Simulation summary

| Compound | Symmetry | Case | Method | Remark | Result |
|---|---|---|---|---|---|
| InGaZnO4 | P2/m | F–F defect pair (F_O–F_i), Ga and Zn ordered in rows, charge +1, spin 1/2, on the O site with 2 Ga and 2 Zn at a mean 1.99 Å, about C1 symmetry, nucleus: Zn with 5 O at 1.96 to 2.13 Å, 2.13 Å from the atom with the most spin | HSE06 | the isotropic part lacks core polarization | ⁶⁷Zn HFC tensor eigenvalue of least magnitude -22.4 MHz; principal component of A(⁶⁷Zn) with the second-largest absolute value -24.9 MHz; largest-magnitude principal value of the ⁶⁷Zn hyperfine tensor -26.4 MHz |
| reaction HF + Si(NH2)3(N(SiH3)2) → SiF(NH2)3 + SiH3(NHSiH3) in aqueous solution | - | undissociated species, c = 1 mol/L, pure H2O as implicit solvent only | LC-ωPBE-D3(BJ)/SMD//B3LYP-D4 | checked against only a few measurements; the continuum hydrates HF too weakly | ΔG of reaction (25 °C) -79.3 kJ/mol |
| wurtzite AlN alloyed with Mg and Zr at 8.33% and 8.33% of the cation sites, respectively | - | 0 GPa, one Al40Mg4Zr4N48 quasirandom supercell, spatially uniform +P to −P switching through P6_3/mmc | r2SCAN+rVV10 | this method missed its lab check; real films switch at far lower fields | Ec (intrinsic, max. path slope, forward) 21.6 MV/cm; homogeneous-switching coercive field from the path's steepest slope, backward 20.8 MV/cm |
| gaseous PF4 | - | name: phosphorus tetrafluoride | ωB97X-D3(BJ) | - | distance from the P centre to the nearest ligand F atom 1.553 angstrom; maximum centre-to-ligand P–F distance 1.609 angstrom; smallest fluorine–phosphorus–fluorine angle 95 degrees; largest F–P–F bond angle 164 degrees |